DFT results

formula  symmetry  case  method  result
Zr4SiC3  P63/mmc, hexagonal  (0001) surface, terminated by Zr over C and, on the other side, terminated by Si over Zr  r²SCAN  mean surface energy 2.24 J/m²; mean tensile surface stress averaged over directions -0.6 N/m
La3Gd5O12  I212121  (011) surface, ending in GdO over O and, on the other side, ending in O over GdO2 and 2 La  r²SCAN  mean surface energy 1.07 J/m²; filled surface states above valence top 0.21 eV; empty surface states below conduction bottom 0.59 eV; mean tensile surface stress averaged over directions 0.3 N/m
V3Au2 intermetallic  I4/mmm, tetragonal  (101) surface, terminated by V over V and, on the other side, terminated by Au over V  r²SCAN  mean surface energy 1.80 J/m²; mean tensile surface stress averaged over directions 1.6 N/m
ScCu2Al  Fm-3m  (100) surface, ending in 2 Cu over ScAl and, on the other side, ending in ScAl over 2 Cu  r²SCAN  mean surface energy 1.85 J/m²; mean tensile surface stress averaged over directions 2.3 N/m
HgAg2GeO4  Fmm2, orthorhombic  (111) surface, terminated by a half layer of Hg over O  r²SCAN  mean surface energy 0.50 J/m²; mean tensile surface stress averaged over directions -1.2 N/m
Ca4PdO6 (calcium palladium oxide)  R-3c, rhombohedral  (01-12) surface, terminated by a half layer of Ca over O  r²SCAN  mean surface energy 1.44 J/m²; mean tensile surface stress averaged over directions 1.6 N/m
C15 Be2Nb  -  (100) surface, terminated by 2 Be over Nb and, on the other side, terminated by Nb over 2 Be  r²SCAN  mean surface energy 2.70 J/m²; mean tensile surface stress averaged over directions 2.3 N/m
PdSi2  Cmce  (100) surface, ending in 2 Si over Pd and, on the other side, ending in Pd over 2 Si  r²SCAN  mean surface energy 1.12 J/m²; mean tensile surface stress averaged over directions 0.6 N/m
MnCoAl12 intermetallic  Amm2, orthorhombic  (011) surface, terminated by Al over Al, 2 Al, 2 Al, Al and Mn and, on the other side, terminated by 2 Al over 2 Al, Al and Co  r²SCAN  mean surface energy 1.25 J/m²; mean tensile surface stress averaged over directions 1.5 N/m
Mn2GeC  P63/mmc  (0001) surface, ending in Mn over C and, on the other side, ending in Ge over Mn  r²SCAN  mean surface energy 1.75 J/m²; mean tensile surface stress averaged over directions 0.1 N/m
CaAgBi intermetallic  P63mc, hexagonal  (10-12) surface, terminated by a half layer of Ag over Bi and 2 Ca and, on the other side, terminated by a half layer of Ag over Bi  r²SCAN+rVV10  mean surface energy 0.81 J/m²; mean tensile surface stress averaged over directions 0.3 N/m
Ta2S (tantalum sulfide)  Pbcm, orthorhombic  (001) surface, terminated by S over Ta and, on the other side, terminated by Ta over S  r²SCAN  mean surface energy 0.74 J/m²; mean tensile surface stress averaged over directions 1.5 N/m
YRh5 intermetallic  P6/mmm, hexagonal  (10-11) surface, terminated by a half layer of Rh over Rh and Rh and, on the other side, terminated by a half layer of Rh over YRh2  r²SCAN  mean surface energy 1.99 J/m²; mean tensile surface stress averaged over directions 1.8 N/m
LaY7O12  I212121  (111) surface, ending in 2 O over 4 O, 2 O and 4 O and, on the other side, ending in 3 O over 3 O and 3 O  r²SCAN  mean surface energy 1.00 J/m²; filled surface states above valence top 0.49 eV; empty surface states below conduction bottom 0.45 eV; mean tensile surface stress averaged over directions 0.8 N/m
L-antimony(III) oxide fluoride  -  (102) surface, terminated by a half layer of Sb over F (out of OF), O and Sb and, on the other side, terminated by Sb over F, O (out of OF), a half layer of Sb and OF  r²SCAN+rVV10  mean surface energy 0.24 J/m²; mean tensile surface stress averaged over directions 0.1 N/m
In3GaSb4 (indium gallium antimonide)  P-43m, cubic  (110) surface, terminated by Sb over 2 In and, on the other side, terminated by InGaSb2 over Sb  r²SCAN+rVV10  mean surface energy 0.57 J/m²; mean tensile surface stress averaged over directions 0.5 N/m
niobium dioxide fluoride (NbO2F)  Cc, monoclinic  (110) surface, terminated by a half layer of O over F and Nb and, on the other side, terminated by F over a half layer of O and Nb  r²SCAN  mean surface energy 0.84 J/m²; mean tensile surface stress averaged over directions -0.7 N/m
Zr2TiPd4As4 (zirconium titanium palladium arsenide)  Pm, monoclinic  (001) surface, terminated by a half layer of As over Zr and, on the other side, terminated by a half layer of As over Pd, Pd, As and Ti  r²SCAN  mean surface energy 1.38 J/m²; mean tensile surface stress averaged over directions 0.6 N/m
Sc3SiS2  Immm, orthorhombic  (011) surface, terminated by Sc over Si and, on the other side, terminated by S over Sc and S  r²SCAN  mean surface energy 1.26 J/m²; mean tensile surface stress averaged over directions 0.7 N/m
Nb3S5 (niobium sulfide)  P1, triclinic  (001) surface, terminated by Nb over S and S and, on the other side, terminated by S over S, Nb and S  r²SCAN  mean surface energy 1.10 J/m²; mean tensile surface stress averaged over directions 0.1 N/m
In7Te10  R32  (10-11) surface, ending in InTe0.5 (out of In2Te2) over InTe2, In, Te, In, 2 Te, In, In, Te, Te, Te, Te, Te, In, In, 2 Te, In, Te, In, InTe2, In2Te2 and Te and, on the other side, ending in InTe1.5 (out of In2Te2) over Te  r²SCAN+rVV10  mean surface energy 0.51 J/m²; filled surface states above valence top 0.37 eV; empty surface states below conduction bottom 0.52 eV; mean tensile surface stress averaged over directions 0.1 N/m
La2Ti3VO10  I-4m2  (101) surface, ending in O over La, O and VO and, on the other side, ending in La over O  r²SCAN  mean surface energy 1.22 J/m²; mean tensile surface stress averaged over directions 1.6 N/m
FeCo3Ga2  P4/mmm  (001) surface, ending in half a plane of Ga over Co and Fe and, on the other side, ending in half a plane of Ga over Co and Ga  r²SCAN  mean surface energy 2.25 J/m²; mean tensile surface stress averaged over directions 1.5 N/m
vanadium(IV) oxide (VO2)  Pca21, orthorhombic  (100) surface, terminated by O over O and V  r²SCAN+U  mean surface energy 1.06 J/m²; filled surface states above valence top 0.20 eV; mean tensile surface stress averaged over directions -0.1 N/m
ScHf3N4 (scandium hafnium nitride)  Pm-3m, cubic  (100) surface, terminated by ScHfN2 over Hf2N2 and, on the other side, terminated by Hf2N2 over ScHfN2  r²SCAN  mean surface energy 1.62 J/m²; mean tensile surface stress averaged over directions 3.7 N/m
MgZr2N (magnesium zirconium nitride)  R-3m, rhombohedral  (10-11) surface, terminated by Mg over Zr and, on the other side, terminated by Zr over N  r²SCAN  mean surface energy 1.73 J/m²; mean tensile surface stress averaged over directions 1.6 N/m
Y4Ni3Al  Pmm2  (011) surface, ending in Y over Y and Ni and, on the other side, ending in Ni over Al  r²SCAN  mean surface energy 1.45 J/m²; mean tensile surface stress averaged over directions 1.0 N/m
LaIr3B2 (lanthanum iridium boride)  P6/mmm, hexagonal  (10-11) surface, terminated by Ir over B and, on the other side, terminated by B over LaIr2  r²SCAN  mean surface energy 1.54 J/m²; mean tensile surface stress averaged over directions 0.7 N/m
CaNiSi2 (calcium nickel silicide)  Cmcm, orthorhombic  (010) surface, terminated by a half layer of Ca over Ni and, on the other side, terminated by a half layer of Ca over Si  r²SCAN  mean surface energy 1.47 J/m²; mean tensile surface stress averaged over directions 0.5 N/m
CaAuSb  P63mc  (0001) surface, ending in half a plane of Ca over Au and, on the other side, ending in half a plane of Ca over Sb  r²SCAN  mean surface energy 0.75 J/m²; mean tensile surface stress averaged over directions -0.2 N/m
PbPt2O4 (lead platinum oxide)  P-1, triclinic  (001) surface, terminated by Pt over Pb and, on the other side, terminated by Pb over O  r²SCAN  mean surface energy 1.36 J/m²; mean tensile surface stress averaged over directions 0.3 N/m
SmCoGa5 intermetallic  P4/mmm, tetragonal  (101) surface, terminated by Sm over Ga and, on the other side, terminated by Ga over Ga and CoGa  r²SCAN  mean surface energy 1.36 J/m²; mean tensile surface stress averaged over directions 1.7 N/m